LDA predicts that monoclinic PbAg2SiSTe3 (Cm, no. 8) has a ΔH_f of -0.1 eV/atom.

LDA gives monoclinic InAl4BiSb4 (Cm, no. 8) (remark: doubtful: it includes the strain energy of another functional's geometry) a ΔH_f of -0.1 eV/atom.

HSE06 gives LiZn2InO4 (I-42m) a ΔH_f of -1.6 eV/atom.

vdW-DF3-opt1 predicts that monoclinic ZrTiZn10 (C2/m, no. 12) has a ΔH_f of -0.2 eV/atom.

PBEsol gives monoclinic In2BiSbTe4 (P2/m, no. 10) a ΔH_f of -0.2 eV/atom.

PBEsol+D3(BJ) predicts that triclinic Si3GeS4Se4 (P1, no. 1) (remark: doubtful: it includes the strain energy of another functional's geometry) has a ΔH_f of -0.5 eV/atom.

PBEsol predicts that Y2ScInN4 (Pmmm) has a ΔH_f of -1.3 eV/atom.

TM gives orthorhombic TaAl2 (Cmcm, no. 63) (remark: doubtful: it includes the strain energy of another functional's geometry) a ΔH_f of -0.3 eV/atom.

LDA gives monoclinic SrNa2SiS3Se (Cm, no. 8) (remark: doubtful: it includes the strain energy of another functional's geometry) a ΔH_f of -1.3 eV/atom.

LDA gives rhombohedral SnZrCl6 (R-3, no. 148) a ΔH_f of -1.7 eV/atom.

vdW-DF predicts that monoclinic Na2MnSnSTe3 (Cm, no. 8) (remark: doubtful: it includes the strain energy of another functional's geometry) has a ΔH_f of -0.6 eV/atom.

r2SCAN gives elpasolite Na2LiAlH6 a ΔH_f of -0.3 eV/atom.

PBEsol predicts that tetragonal Cu2ScAlS4 (I-42m, no. 121) has a ΔH_f of -1.0 eV/atom.

SevenNet-l3i5 (machine-learned potential) predicts that monoclinic Li2SnGeSeS3 (Cm, no. 8) has a ΔH_f of -0.7 eV/atom.

LDA predicts that tetragonal In2AlPSb2 (I-4m2, no. 119) (remark: doubtful: it includes the strain energy of another functional's geometry) has a ΔH_f of -0.1 eV/atom.

optB88-vdW gives hexagonal AgCu2Al (P-6m2, no. 187) (remark: doubtful: it includes the strain energy of another functional's geometry) a ΔH_f of 0.0 eV/atom.